First-principles data

Hf3Rh2In3 [P31m], Sn substituting for In, 1 in 18 by SCAN+rVV10 (remark: doubtful: it includes the strain energy of another functional's geometry) -> ΔE_sub -0.1 eV
hexagonal Ti3Ir2In3 [P-62m], Mo substitutional on Ti (Mo_Ti), 1/9 substitution by r2SCAN+SOC -> DOS near EF (about ±0.4 eV) 0.468 states/eV per atom
orthorhombic Cd7ZnS8 [Amm2], N substitutional on S (N_S) (site 1 of 6), 1/16 substitution by hybrid DFT (HSE06) -> calculated largest energy gap near the Fermi level 1.934 eV, calculated E_gap (HOMO-LUMO) 0.000 eV
orthorhombic Ni2Si(010) surface [Pmmn], slab thickness = 3.8 Å by r2SCAN+rVV10 -> surface energy γ 2.4 J m-2
hexagonal TiPtGa [P6_3/mmc] by hybrid DFT (HSE06) -> DOS near EF (about ±0.2 eV) 0.346 states/eV per atom
tetragonal SrRhZn [P4/nmm] by hybrid DFT (HSE06) (remark: doubtful: it includes the strain energy of another functional's geometry) -> formation enthalpy -0.5 eV/atom
tetragonal CrCu8(100) surface [I4/mmm], slab thickness = 7.6 Å by HISS (remark: doubtful) -> DOS near EF (about ±0.2 eV) 0.285 states/eV per atom, spin polarization near the Fermi level -8.71 %
tetragonal CaAg2GaS4(100) surface [I-42m], slab thickness = 10.2 Å by DFT-PBEsol -> E_vac − EF 6.1 eV
tetragonal CdF2 [P4_2/mnm] by DFT (r2SCAN) -> calculated energy gap 3.6 eV [measured: CdF2 (Fm-3m): band gap = 8.0 eV (approximate value)]
orthorhombic Hf3NbCN2(010) surface [Imm2], slab thickness = 4.5 Å by r2SCAN+SOC -> E_vac − EF 2.9 eV
Sn4Ge3Si9 [Pm], neutral Ge interstitial, 32-atom cell by DFT (LDA) -> calculated E_gap (HOMO-LUMO) 0.000 eV
trigonal In6N3PAs2(10-10) surface [P31m], slab thickness = 5.8 Å by DFT (LDA) -> calculated direct band gap 0.501 eV
trigonal SrCa2Te3 [P-3m1], P substitutional on Te (P_Te) (next to 6 Ca), x_P = 16.7% by DFT (r2SCAN) -> calculated largest energy gap near the Fermi level 1.069 eV, calculated E_gap (HOMO-LUMO) 0.300 eV
ZrAgAl [P-62m] by hybrid DFT (HSE06) -> calculated energy gap 0.0 eV
orthorhombic Pd8Ga2Ge [Immm], neutral O in an interstitial position (O_i), 33-atom host supercell by HSE12s -> DOS near EF (about ±0.4 eV) 0.265 states/eV per atom
hexagonal Zr4InC2S [P-6m2], neutral C-site vacancy (V_C), 32-atom host supercell by DFT (r2SCAN) -> mean outward displacement of first-shell atoms from the defect site 0.086 angstrom, greatest distance moved by any host atom 0.091 angstrom